Computed values

When Cu1 Pt4 (I4/m, #87) is calculated with r²SCAN+SOC, the N(E) within ~0.4 eV of EF is 0.997 states/eV per atom.
When a neutral niobium-on-titanium antisite (NbTi) in Nb4 Rh1 Ti4 (I4/mmm, #139) (cell size N_atoms = 27) is calculated with OFR2, the N(E) within ~0.4 eV of EF is 1.321 states/eV per atom.
We ran PBEsol on substitutional tungsten on the hafnium site (WHf) in Co7 Ge6 Hf4 (Im-3m, #229) (1 out of 8) and found that its N(E) within ~0.4 eV of EF is 0.580 states/eV per atom, its spin polarization ratio near the Fermi energy is 1.94 %, its total spin moment ms of the cell is 1.087 Bohr magnetons and its maximum local spin moment is 0.258 Bohr magnetons.
When Au7 Pd2 (P-31m, #162) is calculated with LDA (VWN), the N(E) within ~0.4 eV of EF is 0.378 states/eV per atom.
When a neutral vacancy on the aluminum sublattice (VAl) (5-fold site) in Al2 Ca1 Pd1 Pt1 (P4/nmm, #129) (cell size N_atoms = 30) is calculated with HSE06, the N(E) within ~0.4 eV of EF is 0.361 states/eV per atom.
We ran LDA on substitutional palladium on the silicon site (PdSi) in hexagonal YSi2 (1 out of 16) and found that its N(E) within ~0.4 eV of EF is 0.432 states/eV per atom.
We ran PBEsol on Ag2 S6 Ti1 V2 (C2/m, #12) and found that its N(E) within ~0.4 eV of EF is 0.546 states/eV per atom.
We ran r2SCAN on substitutional palladium on the titanium site (PdTi) in corundum-type Ti2O3 (1 out of 16) and found that its N(E) within ~0.4 eV of EF is 0.472 states/eV per atom.
We ran WC on Ga1 Ge5 La2 Pt2 (Amm2, #38) and found that its N(E) within ~0.4 eV of EF is 0.324 states/eV per atom.
When substitutional gallium on the aluminum site (GaAl) in C38-type MnAlGe (1 out of 8) is calculated with PBEsol, the N(E) within ~0.4 eV of EF is 0.552 states/eV per atom, the spin polarization ratio near the Fermi energy is -40.50 %, the total spin moment ms of the cell is 14.09 Bohr magnetons and the maximum local spin moment is 1.773 Bohr magnetons.
When Al7 Co1 Cu2 Ni3 Pt1 (Amm2, #38) is calculated with vdW-DF2, the N(E) within ~0.4 eV of EF is 0.329 states/eV per atom, the spin polarization ratio near the Fermi energy is -0.90 % and the maximum local spin moment is 0.317 Bohr magnetons.
When Al8 Ir1 Ni2 Pt1 Ru4 (Fmm2, #42) is calculated with mBEEF, the N(E) within ~0.4 eV of EF is 0.242 states/eV per atom and the formation energy referenced to the Pmm2 phases of Ru2PtNiAl4 and Ru2IrNiAl4 is 0.962 meV/atom.
When a neutral silicon-on-copper antisite (SiCu) (6-fold site) in Ca1 Cu6 Si2 (P4/mmm, #123) (cell size N_atoms = 36) is calculated with HSE06, the N(E) within ~0.4 eV of EF is 0.233 states/eV per atom.
We ran LDA on Bi2 Pt1 Se1 (R-3m, #166) and found that its N(E) within ~0.4 eV of EF is 0.484 states/eV per atom.
When substitutional iron on the nickel site (FeNi) (site 1 of 3) in Ni3 Rh1 Y4 (Pmm2, #25) (1 out of 12) is calculated with HSE12, the N(E) within ~0.4 eV of EF is 0.489 states/eV per atom, the spin polarization ratio near the Fermi energy is -1.47 %, the total spin moment ms of the cell is 2.218 Bohr magnetons and the maximum local spin moment is 3.122 Bohr magnetons.
When CsCl-type RhIn (Pm-3m, #221) is calculated with rVV10, the N(E) within ~0.4 eV of EF is 0.514 states/eV per atom.
We ran r2SCAN on substitutional chromium on the silicon site (CrSi) in Mn3 Si1 (Fm-3m, #225) (1 out of 8) (remark: doubtful) and found that its N(E) within ~0.4 eV of EF is 0.837 states/eV per atom.
When substitutional antimony on the tin site (SbSn) (site 5 of 5) in Ge4 Si1 Sn5 (Cm, #8) (6.67% Sb-doped) is calculated with PBEsol, the N(E) within ~0.4 eV of EF is 0.198 states/eV per atom.
When a neutral vacancy on the copper sublattice (VCu) (next to 1 Co and 5 Cu) in Co2 Cu2 Nb1 Ta1 (Cm, #8) (cell size N_atoms = 36) is calculated with r²SCAN+rVV10, the N(E) within ~0.4 eV of EF is 1.104 states/eV per atom.
When As1 Rh5 Ti1 (P4/mmm, #123) is calculated with PBEsol, the N(E) within ~0.4 eV of EF is 0.810 states/eV per atom.
We ran HSE06 on a neutral Zr vacancy in Zr4InGe (P4/mcc) (24-atom cell) and found that its N(E) within ~0.4 eV of EF is 0.615 states/eV per atom.
We ran r²SCAN-L on a neutral vacancy on the silicon sublattice (VSi) in Co1 Ir1 La1 Si2 (I-4m2, #119) (cell size N_atoms = 25) and found that its N(E) within ~0.4 eV of EF is 0.573 states/eV per atom.
We ran HSE06 on Pb substituting for W in W2C (P-31m) (1 in 18) and found that its N(E) within ~0.4 eV of EF is 0.388 states/eV per atom.
We ran r2SCAN on Sb substituting for Si in SrNiSi2 (R-3m) (1 in 16) and found that its N(E) within ~0.4 eV of EF is 0.309 states/eV per atom.